With DFT-PBEsol, we obtain for the band of the antisymmetric Si-H stretch of SiH3 bonded to Ge (2 modes per cell) at the reacting site after the step SiH4(g) → SiH3* + H* (at the two atoms of one dimer (bare Si and bare Ge)) on Si(001)-(2×1) slab with the remaining surface sites passivated by hydrogen (A_cell = 2.4 nm²) (remark: not checked against measurements; the product may have lower forms; rough, from few k-points) an IR intensity per cell summed over both in-plane directions of 160 km/mol.
Calculations on the band of the N-H stretch of NH2 bonded to Hf and Si (the higher in wavenumber of 2 such; one mode per cell) at the reacting site after the step N-H* + HfCl4 → N-HfCl3* + HCl on α-cristobalite SiO2(101) with 4.9 NH2 per nm² (1.6 nm² cell) with DFT-PBEsol (remark: not checked against measurements; one of several forms of this termination; the product may have lower forms; rough, from few k-points) yield an IR intensity per cell summed over both in-plane directions of 36 km/mol.